With HSE, we obtain for the (110) surface of V2Pt3 [I4/mmm] (7.6 Å film) (remark: doubtful: it includes the strain energy of another functional's geometry) a surface energy γ of 2.77 J m⁻².